Formula & Case & Theory & Remark & Result \\
\hline
bare copper(111) & SiH3(NSi2H6) adsorbed on a full inhibitor layer of aniline (bound by aniline → C6H6N* + ½ H2; 5.4 per nm²), 1.48 nm² cell & rev-vdW-DF2//r2SCAN+rVV10 & not checked against measurements & molecular adsorption energy, E(surface + molecule) − E(surface) − E(molecule) -0.34 eV \\
amorphous SiO2 with 4.1 OH per 100 Å² of surface & reaction O-H* + HfCp(NMe2)3 → O-Hf(C5H5)(NMe2)2* + HNMe2 (HfCp(NMe2)3 = (cyclopentadienyl)tris(dimethylamido)hafnium) at a full inhibitor layer of (dimethylamino)dimethyl(octyl)silane (bound by SiMe2(nOct)(NMe2) + H* → SiC10H23* + C2H7N; 2.8 per nm²), 1.45 nm² cell & ωB97M-V//r2SCAN+rVV10 & not checked against measurements; from a constrained structure, not a true saddle; one patch of a glass that a learned potential made; the slab has a lower form & E_TS relative to the separated reactants 3.18 eV; activation energy E_a referenced to the adsorbed state 4.42 eV; ΔE‡ shift of the TS level by the inhibitor (inhibited − uninhibited, best site on each) 4.89 eV \\
bare tungsten(110) & reaction MoO2(acac)2 → C10H13MoO6* + H* (by C-H scission; MoO2(acac)2 = bis(acetylacetonato)dioxomolybdenum) at a full inhibitor layer of acetylacetone (enol) (bound by Hacac → C5H7O2* + ½ H2; 2.7 per nm²), less one molecule per cell,, 1.48 nm² cell, gas at 10 Pa & transition-state theory on rev-vdW-DF2//r2SCAN+rVV10 & not checked against measurements; assumes that the H is carried off; with estimated vibrations & log10 of the net turnover frequency in s⁻¹ at 150 °C, neglecting competing reactions 4.2; log10 of the net turnover frequency in s⁻¹ at 250 °C, neglecting competing reactions 4.1; log10 of the net turnover frequency in s⁻¹ at 350 °C, neglecting competing reactions 4.1 \\
bare ruthenium(0001) & triisobutylaluminium adsorbed on a full inhibitor layer of butanethiol (bound by BuSH → C4H9S* + ½ H2; 5.7 per nm²), 1.57 nm² cell & r2SCAN+rVV10 & not checked against measurements & molecular adsorption energy, E(surface + molecule) − E(surface) − E(molecule) -0.70 eV \\